First-principles data

monoclinic Hf$_3$ZrO$_8$ in No. 6, neutral Zr$_{Hf}$ defect (site 3 of 3), 48 atoms per supercell, pure elements as reference
functional: r²SCAN+D3(BJ)
remark: doubtful: it includes the strain energy of another functional's geometry
E$_f$: 0.1 eV

monoclinic Ti$_2$Ni$_3$Si$_4$ in No. 14, Hf$_{Ti}$ defect, substituted fraction x = 1/8
functional: HSE06
substitution energy E$_{sub}$: -0.2 eV